First-principles data

ilmenite-type manganese metastannate was studied in PBE, where its enthalpy of formation equals -1.5 eV per atom.
BiK4AsCl12 (space group R-3m, no. 166) was studied in MACE-MPA-0 (machine-learned potential), where its lowest zone-centre optic mode frequency (negative when imaginary) equals -48.63 1/cm.